Crystal & Symmetry & System & Theory & Remark & Result \\
\hline
orthorhombic PtSi & Pnma, #62 & platinum atoms randomly occupying silicon lattice sites, 3.0 per 100 lattice sites, or 6% of the Si sites & GGA-PBEsol & the perfect host distorts too & crystallographic density D$_x$ 13.0 g cm⁻³; relative volume difference from the pristine crystal with the same number of sites (uncertain by 0.5 percentage points or more) 0.1 % \\
amorphous Al2O3 with 7.2 OH per nm² & - & MoO2Cl2 adsorbed on a full inhibitor layer of hexanethiol (bound by HexSH + OH* → C6H13S* + H2O; 4.5 per nm²), less one molecule per cell,, 1.11 nm² cell & r2SCAN+rVV10 & not checked against measurements; includes a rearrangement of the surface; one patch of a glass that a learned potential made; the slab has a lower form & non-dissociative adsorption energy (negative if bound) -0.55 eV \\